When a BaIn2Te4(101) slab [P4/nbm] (13.6 Å thick film) is calculated with r²SCAN, the EA is 4.09 eV. When an In2Mg(010) slab [Cm] (8.4 Å thick film) is calculated with PET-OMAD-S (machine-learned potential), the surface formation energy is 0.54 J/m². When a Cl-for-S substitution (Cl_S) (site 2 of 7) in S7SeTa3W [Cm] (1-in-21 replacement) is calculated with PET-MAD-S 1.6 (machine-learned potential) (remark: doubtful: it includes the strain energy of another functional's geometry), the substitutional energy is -0.65 eV. When a V4W5(010) slab [C2/m] (6.5 Å thick film) is calculated with PBEsol, the surface formation energy is 3.40 J/m². When Nb3Pt2Zr3 [R32] is calculated with r²SCAN, the DOS within ~0.4 eV of EF is 0.715 states/eV per atom. We ran r²SCAN on a CaCuMg(10-10) slab [P-62m] (19.5 Å thick film) (remark: doubtful) and found that its DOS within ~0.2 eV of EF is 0.550 states/eV per atom. When a Co-for-In substitution (Co_In) in thortveitite-type indium disilicate (1-in-6 replacement) is calculated with HSE06, the theoretical largest Eg near the Fermi energy is 3.014 eV, the theoretical highest occupied to lowest unoccupied eigenvalue gap is 3.014 eV, the total magnetic moment per cell is 4 μB and the maximum spin magnetic moment on a single atom is 3.236 μB. When F6TaTl [R-3m] is calculated with HSE06, the electron band mass is 1.98 m0. We ran r2SCAN+rVV10 on the (010) surface of NiGeP3 [Cc] (21.1 Å film) and found that its surface formation energy is 1.02 J/m². We ran EV93 on an O-for-F substitution (O_F) (site 1 of 2) in F6MgMo [C2/m] (1-in-24 replacement) and found that its total magnetic moment per cell is 6.999 μB and its maximum spin magnetic moment on a single atom is 1.760 μB. We ran r2SCAN+D3(BJ)-ATM on Cu8V [I4/mmm] (remark: not the ground state; doubtful: it includes the strain energy of another functional's geometry) and found that its enthalpy of formation is 0.09 eV atom⁻¹. We ran HISS on a double perovskite Ca2FeO6Os(010) slab (11.0 Å thick film) (remark: doubtful: the run may have ended in a false, metastable or unconverged electronic or spin state) and found that its net spin moment is 0.60 μB/atom. When BiMg5 [P-62m] is calculated with HSE06, the theoretical energy band gap is 0.00 eV. We ran HSE06 on CdCu2GeS2Te2 [Fmm2] and found that its theoretical largest Eg near the Fermi energy is 0.831 eV and its theoretical highest occupied to lowest unoccupied eigenvalue gap is 0.831 eV. When a Mn2Rh3Sb(11-20) slab [P-3m1] (8.7 Å thick film) is calculated with r²SCAN, the DOS within ~0.2 eV of EF is 0.490 states/eV per atom, the spin polarisation in the vicinity of the Fermi level is 7.74 % and the maximum spin magnetic moment on a single atom is 4.314 μB. We ran HSE12 on the (110) surface of Ba4SbBr5 [C2/m] (4.7 Å film) and found that its EA is 2.49 eV. We ran HSE06 on manganese(II) hexafluorotitanate [Fm-3m] and found that its theoretical largest Eg near the Fermi energy is 3.980 eV, its theoretical highest occupied to lowest unoccupied eigenvalue gap is 3.980 eV and its maximum spin magnetic moment on a single atom is 4.475 μB. When a neutral C vacancy (V_C) (site 1 of 3) in C3Cr2N5Ti6 [P1] (32-atom supercell) is calculated with LDA, the DOS within ~0.4 eV of EF is 0.438 states/eV per atom, the spin polarisation in the vicinity of the Fermi level is 4.25 %, the total magnetic moment per cell is 7.016 μB and the maximum spin magnetic moment on a single atom is 2.040 μB. We ran HSE06 on a neutral Ga vacancy (4-fold site) in Sr2Pt4Ga3As [C222] (30-atom cell, from the pure elements) (remark: doubtful: it includes the strain energy of another functional's geometry) and found that its formation enthalpy is 0.78 eV. When an AcO6ScTe(11-20) slab [P312] (5.4 Å thick film) is calculated with r²SCAN, the ionization potential is 6.83 eV. When a Ba-for-Ra substitution (Ba_Ra) in LuO6Ra2Sb [Fm-3m] (x_Ba = 7.14%) is calculated with PBEsol, the theoretical largest Eg near the Fermi energy is 3.261 eV and the theoretical highest occupied to lowest unoccupied eigenvalue gap is 3.261 eV. We ran SOGGA on a Cr5Ir(110) slab [P4/mmm] (8.0 Å thick film) (remark: doubtful) and found that its DOS within ~0.2 eV of EF is 1.177 states/eV per atom, its spin polarisation in the vicinity of the Fermi level is 20.62 % and its maximum spin magnetic moment on a single atom is 1.700 μB. We ran PBEsol on BrSbSr2 [I41/amd] and found that its enthalpy of formation is -1.55 eV atom⁻¹. When the (100) surface of Sr2InSn [P21/m] (18.7 Å film) is calculated with HSE06 (remark: doubtful: it includes the strain energy of another functional's geometry), the surface formation energy is 0.67 J/m². We ran PBEsol on the (10-10) surface of MnNi3Ga2 [P-3m1] (10.5 Å film) and found that its net spin moment is 0.63 μB/atom. We ran r²SCAN on ZrTi3Ni4Ge4 [P-43m] and found that its average volume per atom is 15.3 Å³ per atom. We ran r²SCAN on a FeMn2V3(110) slab [P4/mmm] (8.0 Å thick film) (remark: doubtful) and found that its workfunction is 4.53 eV. We ran PBEsol+D3(BJ) on an As2GaK2Li(110) slab [Cmce] (14.4 Å thick film) and found that its EA is 2.51 eV. When a CuHfMoTi(110) slab [P4mm] (4.6 Å thick film) is calculated with mTASK, the workfunction is 3.69 eV. We ran HISS on a Nb5RhTa4(101) slab [P4/mmm] (9.6 Å thick film) (remark: doubtful: it includes the strain energy of another functional's geometry) and found that its surface formation energy is 2.76 J/m². When the (110) surface of RbAgC2 [P4/mmm] (15.8 Å film) is calculated with HISS, the theoretical energy band gap is 3.90 eV. We ran WC on a Cd-for-In substitution (Cd_In) (next to 3 As and 1 P) in ordered In0.4Ga0.6P0.2As0.8 [Cm] (1-in-6 replacement) and found that its theoretical highest occupied to lowest unoccupied eigenvalue gap is 0.000 eV.